Calculated properties

KSnAs (P6_3mc) (+1% biaxial strain parallel to (10-10)) was studied in DFT (LDA), where its mh* (harmonic average over directions) equals 0.273 mₑ, its strain energy per atom equals 1.116 meV/atom and its avg. in-plane stress (+ = tension) equals 0.599 GPa.
Within SevenNet-l3i5 (machine-learned potential), Pb4Cd2Te5Se (C2/m) (-2% biaxial strain parallel to (001)) is found to have a strain energy per atom of 4.419 meV/atom and an avg. in-plane stress (+ = tension) of -1.114 GPa.
Within DFT-r2SCAN, Cu4TeSe5 (I4/m) is found to have a V/N of 18.6 A^3/atom.
CuAuAl2Se4 (I-4) was studied in DFT-PBEsol, where its V/N equals 22.5 A^3/atom.
Within HSE06+D3(BJ), TaSn3SSe7 (P3m1) (-1% biaxial strain parallel to (0001)) is found to have an electronic DOS in a window of about ±0.4 eV centered on the Fermi energy of 0.152 states/eV per atom, a strain energy per atom of 2.358 meV/atom and an avg. in-plane stress (+ = tension) of -1.643 GPa.
Within HSE06+BSE, TiGeO4 (I-4) (+0.75% biaxial strain parallel to (001)) is found to have a binding energy of the lowest zero-momentum exciton of 2.213 eV, an optical gap (lowest bright exciton) of 4.363 eV and an index of refraction n at a wavelength of 589 nm accounting for electron-hole attraction of 1.731.
Ti3Ta2AlC2 (P3m1) was studied in PET-OMat-S (machine-learned potential), where its bulk modulus B0 equals 148 GPa.
Within DFT-PBEsol, BaSiOSe2 (P2_12_12_1) is found to have a lowest Γ-point phonon frequency excluding acoustic modes (imaginary reported as negative) of 35.26 cm⁻¹.